At the r²SCAN ΔSCF on r²SCAN+rVV10 geometries level, a surface Al atom (bonded to F and 4 O, and to O of the adsorbate; 1.7 Å below the adsorbate-free surface's top heavy atom) beside intact adsorbed EtOH on amorphous Al₂O₃ with 7.2 F atoms/nm² (coverage = 0.90/nm2) (remark: its lab check passed, but had no case like this; one small patch, and a learned potential made the glass; the surface is metastable, as it has a lower form) shows a ΔBE(Al 2p3/2) vs. the substrate peak of 0.71 eV, an Al 2p3/2 core-level shift excluding final-state screening, relative to the same line of the substrate of 0.53 eV and a relaxation contribution to the Al 2p3/2 chemical shift with respect to the substrate peak of 0.18 eV.